DFT results

With r2SCAN meta-GGA, we obtain for the point defect H_i^× in MgZn6O7 (R3, no. 146) (28-atom cell) a largest host-atom relaxation distance of 0.290 Å.

With r2SCAN meta-GGA, we obtain for the point defect Zr_i^× in ordered Hf0.25Zr0.75 (Pmm2, no. 25) (32-atom cell) (remark: doubtful: the result may have an error that comes from the set-up or the analysis) a largest host-atom relaxation distance of 1.811 Å.

Calculations on the point defect v_Mo^× in HfTiMoCu (P4mm, no. 99) (32-atom cell) with r2SCAN meta-GGA yield a largest host-atom relaxation distance of 0.061 Å.

With r2SCAN meta-GGA, we obtain for a neutral B interstitial in BaPdSb2 (P21/m) (32-atom cell) a largest host-atom relaxation distance of 0.980 Å.

With r2SCAN meta-GGA, we obtain for the point defect He_i^× in D019 TiAl3 (48-atom cell) a largest host-atom relaxation distance of 0.652 Å.

Calculations on the point defect Ga_i^× in Y8GaAl2 (P-1, no. 2) (33-atom cell) with r2SCAN meta-GGA yield a largest host-atom relaxation distance of 0.786 Å.

Calculations on the point defect Al_i^× in ScPtAl (Pnma, no. 62) (24-atom cell) with r2SCAN meta-GGA yield a largest host-atom relaxation distance of 1.031 Å.

Calculations on the point defect As_i^× in Ga6P2As3Sb (Pmm2, no. 25) (24-atom cell) with r2SCAN meta-GGA (remark: doubtful: a label or description may not fit the structure that was computed) yield a largest host-atom relaxation distance of 1.656 Å.

Calculations on a neutral Se interstitial in Pb4SSe3 (Pmm2) (32-atom cell) with r2SCAN+rVV10 yield a largest host-atom relaxation distance of 3.460 Å.

With r2SCAN meta-GGA, we obtain for the point defect H_i^× in In5Al2PAs6 (Imm2, no. 44) (28-atom cell) a largest host-atom relaxation distance of 0.482 Å.

With r2SCAN meta-GGA, we obtain for a neutral F interstitial in Na3BS3 (C2/c) (28-atom cell) a largest host-atom relaxation distance of 0.613 Å.

With r2SCAN meta-GGA, we obtain for the point defect Cu_i^× in LaY2Cu2Al7 (C2/m, no. 12) (36-atom cell) a largest host-atom relaxation distance of 1.055 Å.